DFT results

| crystal | system | functional | remark | ¹⁷O quadrupole coupling constant (C_Q) [MHz] |
|---|---|---|---|---|
| amorphous InGaZnO₄ | O atom (bonded to 2 In and 1 Ga; 2.60 Å from the defect) at interstitial H (charge -1; as H on metal; nearest metals In at 1.7 Å, Ga at 1.9 Å, Ga at 2.9 Å, In at 3.4 Å and In at 3.5 Å) | HSE06 on r²SCAN geometries | such values missed their lab check; a learned potential made the glass; usually not the lowest form at this charge | 3.93 |